1. gaseous Cr(CO)5(OH2)⁻, doublet, in loosely held pieces, anion of: aquapentacarbonylchromium: ωB97X-D3(BJ) Cr-C distance (min.) 1.815 Å